First-principles data

Zn₇Ga₂ (P3̄1m) was studied in r2SCAN meta-GGA, where its mass density equals 7.31 g/cm3, its decomposition energy ΔE_d (compound minus competing phases) equals 57 meV/atom, its cohesive energy of the solid equals 1.72 eV per atom and its electronic DOS g(E_F) equals 0.26 per eV per atom. TlLuO2 (R-3m) was studied in r2SCAN meta-GGA, where its mass density equals 10.52 g/cm3, its decomposition energy ΔE_d (compound minus competing phases) equals 100 meV/atom and its cohesive energy of the solid equals 5.55 eV per atom. Bi6Te2S (P-3m1) was studied in r2SCAN+D4, where its mass density equals 8.44 g/cm3, its decomposition energy ΔE_d (compound minus competing phases) equals 7 meV/atom and its electronic DOS g(E_F) equals 0.04 per eV per atom. Within r2SCAN meta-GGA, SrAg₃Ru₄O₁₂ (C2/m) is found to have a mass density of 6.13 g/cm3, a decomposition energy ΔE_d (compound minus competing phases) of 7 meV/atom, a cohesive energy of the solid of 4.63 eV per atom and an electronic DOS g(E_F) of 0.29 per eV per atom. Ta₄GaC₃ (P6₃/mmc) was studied in r2SCAN meta-GGA, where its mass density equals 13.58 g/cm3, its decomposition energy ΔE_d (compound minus competing phases) equals -8 meV/atom, its cohesive energy of the solid equals 7.85 eV per atom and its electronic DOS g(E_F) equals 0.30 per eV per atom. Within r2SCAN meta-GGA, CaLaPb₆ (Fm3̄m) is found to have a mass density of 9.84 g/cm3, a decomposition energy ΔE_d (compound minus competing phases) of 5 meV/atom, a cohesive energy of the solid of 3.34 eV per atom and an electronic DOS g(E_F) of 0.63 per eV per atom. Within r2SCAN+rVV10, Pb₇SnTe₈ (Fm3̄m) is found to have a mass density of 7.93 g/cm3, a decomposition energy ΔE_d (compound minus competing phases) of 2 meV/atom and a cohesive energy of the solid of 3.29 eV per atom. ordered Mg₀.₅Cd₀.₅S (I4̄2d) was studied in r2SCAN meta-GGA, where its mass density equals 3.48 g/cm3, its decomposition energy ΔE_d (compound minus competing phases) equals 16 meV/atom and its cohesive energy of the solid equals 3.40 eV per atom.